crystal  space group  method  remark  result
tetragonal YGe$_{2}$TaO$_{8}$  #82  PBEsol  doubtful  average bond length from Ge to its 4 closest atoms 1.782 Å
GeSi3  C2/m  PBE  -  average bond length from Ge to its 4 closest atoms 2.434 Å
monoclinic K$_{6}$Au$_{2}$Si$_{5}$Ge$_{3}$  #6  r2SCAN  -  average bond length from Ge to its 4 closest atoms 2.567 Å; average bond length from Si to its 4 closest atoms 2.492 Å
Ti2SiGeN4O2  P1  PBEsol  doubtful  average bond length from Ge to its 4 closest atoms 1.818 Å
monoclinic SnGeSi$_{2}$O$_{8}$  #5  PBE  doubtful  average bond length from Ge to its 4 closest atoms 1.770 Å
monoclinic SnGeSi$_{4}$O$_{12}$  #5  PBEsol  -  average bond length from Ge to its 4 closest atoms 1.747 Å; average bond length from Sn to its 4 closest atoms 1.932 Å
Mg2Zn2SiGeO8  Cm  r2SCAN  -  average bond length from Ge to its 4 closest atoms 1.772 Å; average bond length from Si to its 4 closest atoms 1.649 Å
triclinic ordered Si$_{0.625}$Ge$_{0.375}$  #1  PBE  -  average bond length from Ge to its 4 closest atoms 2.455 Å
Zn2SnGeN4  Pc  r2SCAN  -  average bond length from Ge to its 4 closest atoms 1.869 Å
monoclinic ScInGe$_{2}$O$_{7}$  #5  PBE  -  average bond length from Ge to its 4 closest atoms 1.772 Å
monoclinic ordered Ge$_{0.5}$Si$_{0.5}$O$_{2}$  #9  PBE  -  average bond length from Ge to its 4 closest atoms 1.759 Å
ZrGeSi4N8  Pm  PBEsol  -  average bond length from Ge to its 4 closest atoms 1.873 Å; average bond length from Zr to its 4 closest atoms 2.003 Å
monoclinic Sn$_{3}$GeSi$_{8}$  #5  r2SCAN  -  average bond length from Ge to its 4 closest atoms 2.417 Å; average bond length from Sn to its 4 closest atoms 2.566 Å